Calculated properties

1. Hf2PtNiGe2 (R3m, No. 160): SCAN+rVV10 theoretical VBM–CBM gap 1.0 eV
2. Si4GeSn3 (P2), +2.4% uniaxial strain along [001]: HSE12s strain energy 4.182 meV per atom, applied uniaxial stress (σ > 0 for tension) 2.229 GPa
3. ZrNiAs (P63/mmc, No. 194): PET-OMat-S (machine-learned potential) bulk modulus B 152 GPa
4. Pd3Ni3CuAu2In3 (P-1): hybrid DFT (HSE06) volume 15 Å3/atom
5. HfZrTi2N4 (Pmm2, No. 25): LDA (VWN) mean density of states in a window of roughly ±0.2 eV centred on EF 0.288 states/eV per atom
6. V3Mo5 (P4/mmm, No. 123), at 16 GPa: HSE12s+SOC theoretical VBM–CBM gap 0.0 eV
7. ZnCd3S2Te2 (Fmm2, No. 42): mBJ theoretical Eg (direct) 1.687 eV
8. GeAs4STe6 (P-3m1, No. 164): DFT-LDA (remark: doubtful: it includes the strain energy of another functional's geometry) enthalpy of formation 0.0 eV per atom
9. CuAl2-type Ta2Ni, (001) plane strained biaxially by +1.5%: PBEsol+DMFT highest long-lived on-site d-electron moment in the paramagnetic (PM) phase 0.028 μB, maximum equal-time d-shell moment 1.083 μB, quasi-particle mass in units of the bare band mass 1.055
10. Ti4Zn (I4/mmm, No. 139): SevenNet-l3i5 (machine-learned potential) bulk modulus B 116 GPa
11. CdZnPbO4 (Imma): DFT (r2SCAN) (remark: doubtful: the gap is so narrow that the bands may be inverted) electron effective mass m* 0.18 m0
12. Sn3Pb3S2Se4 (C2): N12 (remark: without LO-TO splitting) ω_max(Γ) 190 cm⁻¹
13. PbSnSeTe (C2/m, No. 12): DFT-LDA volume 29 Å3/atom
14. Ru2CuPtO8 (Immm), -1.5% biaxial strain in the (100) plane, other dimensions held: r2SCAN+SOC mean density of states in a window of roughly ±0.4 eV centred on EF 0.574 states/eV per atom, strain energy 7.415 meV per atom, average in-plane stress (σxx + σyy)/2 (tensile > 0) -7.821 GPa
15. Sc2ZnAl (Pmma, No. 51): DFT (PBEsol) volume 18 Å3/atom
16. Li8PoTe3 (Pm-3m, No. 221): DFT (PBEsol) electron effective mass m* 0.33 m0
17. Al4Ga2N3P3 (Cm, No. 8): r2SCAN+D3(BJ) enthalpy of formation -0.6 eV per atom
18. Cd2Zn3S3Se2 (Imm2), +3% biaxial strain in the (010) plane: DFT (PBEsol) strain energy 14.08 meV per atom, average in-plane stress (σxx + σyy)/2 (tensile > 0) 3.289 GPa
19. Pb3CdTe4 (Pmmm, No. 47), (001) plane strained biaxially by -2%: HISS+SOC average in-plane stress (σxx + σyy)/2 (tensile > 0) -1.895 GPa
20. Li4HfS4 (I-42m): HSE12s bulk modulus B 26 GPa
21. CsPbSb (P63mc): r2SCANh theoretical VBM–CBM gap 0.8 eV
22. Mg3ZnO4 (C2/m, No. 12), (100) plane strained biaxially by +0.75%: DFT (PBEsol) lowest zone-centre optic mode frequency (negative when imaginary) 149.3 cm⁻¹, average κL at room temperature 12.19 W m⁻¹ K⁻¹, orientation-averaged phonon thermal conductivity at room temperature for isotopically pure material 12.60 W m⁻¹ K⁻¹
23. GeAsSe (Pnna, No. 52), (001) plane strained biaxially by -1.5%: rVV10 (remark: without LO-TO splitting) ω_max(Γ) 301 cm⁻¹
24. RbKLiAs (P21/m, No. 11): DFT (r2SCAN) (remark: doubtful) εs 11